Simulation summary

According to MS-B86bl, the (1 0 0) surface plane of Ta2NbSi2 (tantalum niobium silicide) (P4/mbm) (6.7 Å thick film) (remark: doubtful: it includes the strain energy of another functional's geometry) has a surface energy of 2.58 J/m^2.